Computed values

DFT (PBEsol) gives the (100) facet of InAl2As2Sb (Imm2, orthorhombic) (4.2 Å thick layer) an average nearest-neighbor distance of 2.483 Å, a z_max − z_min of the slab's atomic positions of 2.971 Å and a closest atom–atom distance of 2.402 Å.